DFT results

With MS2, we obtain for SbTa3 (space group Pm-3n, cubic) a density of states within about 0.2 eV of the Fermi level of 0.358 states/eV per atom.
Calculations on As3Cl3Sn2Sr2 (space group Cm, monoclinic) ((100) in-plane biaxial strain of -2.25%) with rev-vdW-DF2 (remark: doubtful) yield a strain normal to the (100) plane of 2.122 %.